formula & space group & case & functional & remark & result \\
\hline
alpha-tellurium(IV) oxide & - & substitutional Rh on the Te site (Rh$_{Te}$), Δμ$_{i}$ = 0 for all elements, relative to the elemental phases & rev-vdW-DF2 with HSE06 band edges & not checked against measurements & formation energy ΔE$_{f}$ with the Fermi level at the center of the bandgap 2.42 eV; q minimizing the formation energy E$_{f}$(q) at E$_{F}$ = E$_{g}$/2 above the VBM -1 e \\
amorphous In-Zn-O with In:Zn = 1:3 & - & Zn atom (bonded to 4 O; 2.68 Å from the defect) at interstitial H (charge -1; as a hydroxyl; nearest metals In at 2.6 Å, Zn at 2.7 Å, In at 2.7 Å, Zn at 2.9 Å and Zn at 2.9 Å) & LAK on r2SCAN geometries & such values missed their lab check; a learned potential made the glass; it may ionize in a larger cell; metals trap two of the electrons, and in HSE06 such forms are almost never as stable as charge +1; includes a lasting rearrangement of the glass & C_Q (e²qQ/h) of ⁶⁷Zn 17.4 MHz \\
non-crystalline HfSiO$_{4}$ & - & reaction Hf-O + H2S → Hf-SH + H-O of one molecule with one Hf-O bond, post-reaction structure, one 2.09 Å bond selected for a low transition state, 6 O on the attacked Hf, 3 Hf on the leaving O, angles to that bond at O of 97° and 151° & r2SCAN+rVV10 & a learned potential made the glass; other bonds change too; the attacked bond doesn't fully break & Bader atomic charge Q of the attacked hafnium centre 2.55 e; Bader charge q(O) of the leaving atom -1.33 e; Bader charge of the sulfur from the molecule -0.58 e; AIM charge on the hydrogen atom being transferred 0.58 e \\
extra Sc atom in OSG (SiCOH) with a CH3:Si ratio of 1:3 & - & q = +1, average of the lowest-energy sites of the cells & DFT-r2SCAN & the glass is a bond-switching model & Bader partial charge of scandium 2.05 e; spin moment of the whole cell (N↑ − N↓) 0.0 μ_B \\
otherwise adsorbate-free AlN(10$\bar{1}$0) surface & - & reaction Ga(C2H5)3(g) + NH2* → NH(Ga(C2H5)2)* + C2H6(g) (exchange with a surface group; the two bonds swap partners) at a surface Al atom, adjacent N-H group, surface supercell of 1.23 nm² & transition-state theory on rev-vdW-DF2//r2SCAN+rVV10 & not checked against measurements; crowded by its periodic images & log₁₀ of the first-order rate constant for reaction from the adsorbed state, in s⁻¹, at 1100 °C 7.2; log₁₀ of the first-order rate constant for reaction from the adsorbed state, in s⁻¹, at 1350 °C 8.2; log₁₀ of the first-order rate constant for reaction from the adsorbed state, in s⁻¹, at 1600 °C 8.9 \\
amorphous In-Ga-Zn oxide (In:Ga:Zn = 2:1:3) & - & O atom (bonded to 3 In and 1 Zn; 3.72 Å from the defect) at interstitial H (charge -1; as a hydroxyl; nearest metals Zn at 2.3 Å, Zn at 2.4 Å, Zn at 2.5 Å, Zn at 2.6 Å and In at 2.8 Å) & LAK on r2SCAN geometries & such values missed their lab check; a learned potential made the glass; metals trap two of the electrons, and in HSE06 such forms are almost never as stable as charge +1; includes a lasting rearrangement of the glass & ¹⁷O quadrupolar coupling constant C_Q -2.47 MHz \\
surface reaction Al(CH$_{3}$)$_{3}$Br* → Al(CH$_{3}$)$_{3}$* + Br* on aluminum-terminated D023-ZrAl$_{3}$(110) & - & - & optB88-vdW//rev-vdW-DF2 & this method puts whole depositions too far uphill & ΔE of reaction with adsorbates at infinite separation -0.58 eV \\
SiH$_{3}$N(CH$_{3}$)$_{2}$* → N(CH$_{3}$)$_{2}$* + SiH$_{3}$* on silicon-terminated tetragonal WSi$_{2}$(112) with 6.4 preadsorbed Br/nm² & - & supercell area of 1.24 nm² & harmonic transition-state theory on r2SCAN+rVV10//rev-vdW-DF2 & the same calculation in rev-vdW-DF2 missed its lab check on clean surfaces' barriers; the surface itself rearranges; the layer has a lower arrangement that the search missed; may be too fast, as any rise to the separated fragments isn't counted & log10 of the forward rate constant in s⁻¹ at 200 °C -9.1; log10 of the forward rate constant in s⁻¹ at 300 °C -5.8; log10 of the forward rate constant in s⁻¹ at 400 °C -3.5 \\
RuO$_{4}$ on CO/Ru(0001) at a precoverage of 5.9 CO/nm² & - & supercell area of 1.02 nm² & rev-vdW-DF2 & this method missed its lab check on clean surfaces; an adsorbed state may be short-lived; it may split as it lands; a ligand has nearly left the adsorbed molecule & E$_{ads}$ − E$_{ads}$(clean surface), positive if weaker 0.63 eV \\
Hf$_{0.75}$Zr$_{0.25}$O$_{2}$ (polar orthorhombic Pca2₁) doped with Sc on 12.5% of the cation sublattice and charge-balanced by vacancies on 3.12% of O sites & - & zero pressure, one Hf$_{21}$Zr$_{7}$Sc$_{4}$O$_{62}$ SQS & DFT (LDA) & not checked against measurements & a lattice parameter 5.134 Å; b 4.998 Å; cell parameter c 5.025 Å \\
a (001) superlattice of anatase TiO2 and ZrO2 & - & 2 and 1 cation planes in turn, stress-free, space group C2/c & DFT (LDA) & not checked against measurements; one mode may be slightly unstable & calculated band gap 2.31 eV \\
Ga3AlP4 & P-43m & Hf on Ga's site, an ordered alloy, in the growth that favours it most, with chemical potentials relative to the elements of -1.82 eV for Hf and 0 eV for Ga & r2SCAN with HSE06 band edges & the defect may not keep this charge in a larger cell; not checked against measurements & defect formation energy of the -2 charge state for E$_{F}$ at the valence band edge 7.90 eV \\
Aurivillius-phase SBT & No. 36 & substitutional B on the O site (B$_{O}$), at the 8b Wyckoff position, CN = 1 (Ta), d$_{avg}$ = 1.89 Å, growth conditions most favourable for incorporation, Δμ(B) = -3.26 eV, Δμ(O) = -2.25 eV, zero = pure element & r2SCAN with HSE06 band edges & an unsure finite-size correction; a lower state may be missing; not checked against measurements & defect formation energy of the +5 charge state for E$_{F}$ at the valence band edge -10.65 eV; formation energy ΔE$_{f}$ with the Fermi level at the center of the bandgap -1.23 eV \\
interstitial H in amorphous In-Ga-Sn-Zn oxide (In:Ga:Sn:Zn = 2:1:1:2) & - & mean over O sites bonded to 1 Ga + 3 Zn & DFT-r2SCAN & a learned potential made the glass; not checked against measurements & energy relative to the average O site, charge +1 0.16 eV \\
polar o-phase (Pca21) Hf$_{0.5}$Zr$_{0.5}$O$_{2}$ (111) layer between two grounded Rh (111) contacts & - & 6 cation planes thick, ordered alloy, fcc Rh strained to fit the film, abrupt single-domain model, polarization counted from cubic fluorite, with 1/2 O removed and 1/2 F added for each outermost cation at its top interface, polarized away from the top interface & r2SCAN+rVV10 & not checked against measurements; includes any change in the interface's reconstruction & energy change from the stoichiometric interface (relative to O2 and F2 at 0 K, uncorrected) -0.45 eV per O replaced \\
m-hafnium dioxide & - & complex formed by substitutional Sn on the Hf site and substitutional Nb on the Hf site (Sn$_{Hf}$–Nb$_{Hf}$), charge -2, spin 1/2, about C1 symmetry, nucleus: Nb with 7 O at 1.95 to 2.28 Å, part of the defect and with the most spin & DFT-HSE06 & transition-metal guests' couplings missed their lab check; much of the isotropic part may be the PAW potential's error; the PAW potential put a test molecule's isotropic part far off; the orbital term is left out, and may be large & isotropic hyperfine parameter a(⁹³Nb) -267 MHz \\